orthorhombic Sc3As2S (Immm), -3% (100) biaxial strain by HSE06 -> theoretical electronic band gap 0.00 eV
rhombohedral PdRuF6 (R-3), -1% (0001) biaxial strain by HSE06 -> magnetization M 0.50 μB/atom
orthorhombic KInS3 (Cmc2_1) by PET-OMAD-S (machine-learned potential) -> formation enthalpy -0.47 eV/atom
tetragonal Zn4IrCu (I4/mmm) by PBEsol -> G_VRH 56.24 GPa, Hill Young's modulus EH 146.1 GPa, νH 0.299
CdHg2ZnTe3S (Pm) by vdW-DF3-opt2 (remark: doubtful: it includes the strain energy of another functional's geometry) -> formation enthalpy -0.28 eV/atom
hexagonal KAgF2 (P6_3/mmc), +1.5% (11-20) biaxial strain by r²SCAN -> strain energy Es 1.359 meV/atom, average in-plane stress (σxx + σyy)/2 (tensile > 0) 0.896 GPa
cubic Sr4Ga6O12Te (I-43m) by PBEsol -> volume 19.2 Å^3/atom
monoclinic arsenic(II) sulfide (C2/m) by LDA -> theoretical electronic band gap 0.00 eV; vs observed: AsS (α-realgar, P21/c): band gap = 2.4 eV